First-principles data

PBE run on chalcopyrite CGSe, zinc substituting for gallium, 1 in 8 finished: substitutional energy = 0.17 eV
PBEsol run on alpha-zirconium, (11-20) slab, 9.7 Å film (remark: doubtful: it includes the strain energy of another functional's geometry) finished: surface energy γ = 1.83 J/m2 [measured: Zr (α (hcp), P63/mmc): mean surface energy = 1.9 J/m²]
PBE run on CsCl-type MnZn finished: mean density of states in a window of roughly ±0.4 eV centred on EF = 0.609 states/eV per atom, largest local spin magnetic moment μ_spin = 3.372 Bohr magnetons [measured: Mn0.50Zn0.50 (alloy, β1, CsCl type, Pm-3m): ordered moment = 3.4 μB (for Mn, canted, total Mn moment, neutron diffraction)]
LDA run on rhombohedral S1 Ta1 Te1 [R3m], sheet, 1 layer finished: energy of cleavage = 0.28 J/m2
PBE run on half-Heusler LuNiSb [F-43m] (remark: doubtful: it includes the strain energy of another functional's geometry) finished: ΔHf = -0.82 eV per atom
PBE run on trigonal zirconium(IV) telluride (ZrTe2) [P-3m1] finished: mean density of states in a window of roughly ±0.4 eV centred on EF = 0.352 states/eV per atom
LDA run on tetragonal Au2 Ca2 Pb1 [P4/mbm] (remark: doubtful: it includes the strain energy of another functional's geometry) finished: ΔHf = -0.74 eV per atom
PW91 run on cubic ditantalum silicide (Ta2Si) [Fm-3m], neutral missing silicon atom, 24-atom cell, Si-rich (remark: doubtful: it includes the strain energy of another functional's geometry) finished: formation enthalpy = 2.33 eV
PBE run on In2PSb [P3m1], (11-20) surface, 8.7 Å film (remark: doubtful: it includes the strain energy of another functional's geometry) finished: surface energy γ = 0.31 J/m2
r2SCAN run on orthorhombic Nb3 S8 Sn1 [Imm2] (remark: doubtful) finished: mean density of states in a window of roughly ±0.4 eV centred on EF = 0.529 states/eV per atom
PET-OMAD-S (machine-learned potential) run on rhombohedral ordered PdTe0.25Se1.75 [R3] finished: ΔHf = -0.29 eV per atom
WC run on monoclinic ordered Zr0.5Ti0.5O2 [P21], niobium substituting for titanium, 1 in 4 finished: total magnetization of the cell = 1 Bohr magnetons, largest local spin magnetic moment μ_spin = 0.292 Bohr magnetons
HSE06@PBE run on monoclinic ordered Ge1.5Si1.5N4 [Pm], carbon substituting for nitrogen (site 4 of 8), 1 in 16 finished: computed max. energy gap near EF = 2.506 eV, computed highest occupied to lowest unoccupied eigenvalue gap = 2.169 eV, total magnetization of the cell = 1 Bohr magnetons, largest local spin magnetic moment μ_spin = 0.245 Bohr magnetons
r2SCAN run on tetragonal Co2 Ge2 La1 [I4/mmm], (101) slab, 3.8 Å film finished: electron work function = 4.30 eV
PBE run on orthorhombic Hf1 O4 Sn1 [Cmmm], (100) slab, 3.4 Å film finished: surface energy γ = 1.49 J/m2
PET-OMAD-S (machine-learned potential) run on rhombohedral C2 Si1 V1 [R3m] finished: atomic volume = 10.8 A^3/atom